DFT results

WFe<sub>2</sub>Ni<sub>5</sub> (I4/mmm) by PET-OMat-S (machine-learned potential) => lowest zone-center optical phonon frequency (negative if imaginary) 88.53 cm^-1
ordered Si<sub>0.5</sub>Ge<sub>0.4</sub>Sn<sub>0.1</sub> (Imm2), uniaxial strain ∥ [001]: +1.2% by GFN1-xTB (tight binding) => mean atomic volume 23.8 Å^3/atom
Na<sub>5</sub>H<sub>4</sub>F (R-3m), -0.5% (0001) biaxial strain by hybrid DFT (HSE06) => calculated E<sub>gap</sub> 4.75 eV
C<sub>5</sub>H<sub>5</sub>NO (P4<sub>1</sub>2<sub>1</sub>2), at p = 2 GPa by rVV10 (remark: doubtful) => average electron effective mass 2.65 mₑ
Te<sub>2</sub>Se (P6<sub>3</sub>mc), optimized starting from the Cmc2_1 phase by rev-vdW-DF2 => mean atomic volume 30.0 Å^3/atom
Ge<sub>6</sub>TeSe<sub>3</sub>S<sub>2</sub> (P1), -1% (001) biaxial strain by hybrid DFT (HSE06) => calculated E<sub>gap</sub> 0.34 eV
Fr<sub>2</sub>HfF<sub>6</sub> (P-3m1) by PET-MAD-S 1.6 (machine-learned potential) (remark: without LO-TO splitting) => highest phonon wavenumber at q = 0 (without LO–TO splitting) 555 cm^-1
HfGe<sub>2</sub> (P6/mmm) by hybrid DFT (HSE06) => calculated E<sub>gap</sub> 0.00 eV; vs measured: HfGe2 (Cmcm): band gap = 0 eV (a metal, no gap)
YLuN<sub>2</sub> (P-3m1), at p = 16 GPa by DFT (r2SCAN) => mean atomic volume 13.0 Å^3/atom
Ti3PtS6Se2 (P3m1) by HSE06+D3(BJ) (remark: doubtful) => calculated direct band gap 0.712 eV
WNb<sub>2</sub>Cr<sub>2</sub>N<sub>5</sub> (Imm2) by TASK => net magnetization 0.55 μB per atom
Mg<sub>3</sub>ZnHg<sub>2</sub>S<sub>4</sub>Se<sub>2</sub> (P1) by evGW0@r²SCAN => calculated E<sub>gap</sub> 2.93 eV
C<sub>6</sub>H<sub>16</sub>I<sub>2</sub>N<sub>2</sub>Pd (C2/c), at p = 4 GPa by M05 => calculated direct band gap 3.511 eV
MnFeZrGe2 (I-4m2), +3% biaxial strain in the (110) plane by DFT-PBEsol => density of electronic states g(E) within roughly 0.2 eV on either side of the Fermi level 0.703 states/eV per atom, degree of spin polarisation around E<sub>F</sub> -18.96 %, maximum spin magnetic moment on a single atom 2.434 μ_B, avg. in-plane stress (+ = tension) 8.098 GPa
ZrFeCo<sub>4</sub> (F-43m) by hybrid DFT (HSE06) => calculated E<sub>gap</sub> 0.00 eV
Cu4AgAl5 (P4/mmm), -1.2% uniaxial strain along [110] by DFT (r2SCAN) => mean atomic volume 13.7 Å^3/atom